First-principles data

According to r²SCAN, Fe5(PO4)4 (space group P-1) has an E<sub>f</sub> of -2.1 eV per atom.
At the r2SCANh level, Be<sub>7</sub>Cd<sub>16</sub>PbO<sub>24</sub> (space group Pm) shows an E<sub>f</sub> of -1.6 eV per atom.
At the OFR2 level, ZnAgCa (space group C2/m) shows an E<sub>f</sub> of -0.3 eV per atom.
At the r²SCAN level, Au<sub>3</sub>Co<sub>5</sub> (space group Cmmm) shows an E<sub>f</sub> of 0.2 eV per atom.